r²SCAN gives intermetallic La3Al2Sn2 in Immm, orthorhombic a lattice constant a of 4.412 Å, a lattice constant b of 4.697 Å, a lattice constant c of 19.85 Å, a density of 5.716 g/cm³, a mean distance to the nearest neighbour of 2.941 Å and a shortest distance between two atoms of 2.523 Å.

r²SCAN gives the silver gallium bismuth sulfide Ag3GaBi3S8 in R-3m, rhombohedral a lattice constant a of 7.835 Å and a lattice constant c of 18.89 Å.

r²SCAN predicts that the sodium cadmium germanide Na6CdGe2 in C2/m, monoclinic has a lattice constant a of 10.03 Å, a lattice constant b of 5.190 Å and a lattice constant c of 9.175 Å.

HSE gives strontium tellurate (SrTeO4) in I41/a, tetragonal a lattice constant a of 7.744 Å, a lattice constant b of 11.97 Å and a lattice constant c of 5.476 Å.